We ran DFT (PBEsol) on TaFePt2 (space group P4/mmm) and found that its lattice constant a is 3.797 Å and its lattice constant c is 3.954 Å. When Ni-site Na in Ni$_2$SiO$_4$ spinel (site fraction 1/16) is calculated with DFT (PBEsol) (remark: doubtful: the moment doesn't fit the electron count, so bands are partly filled on this k-mesh), the net spin moment of the cell is 30.23 μB and the largest spin moment on one atom is 1.590 μB.